Calculated properties

DD-PBE0 run on single N-for-O substitution in an amorphous oxide with cation composition In:Ga:Zn = 1:4:1, at an O site originally bonded to Ga at 1.87 Å, Ga at 2.10 Å, In at 2.18 Å (remark: a learned potential made the glass; not checked against measurements, and a related check on crystals missed; a single hole may be bound too weakly; one site in one model) finished: donor ionization energy (0/+1) = 2.03 eV, acceptor level (-1/0) below E_c = 0.76 eV, donor level (0/+1) above E_v = 1.98 eV, acceptor ionization energy (-1/0) = 3.26 eV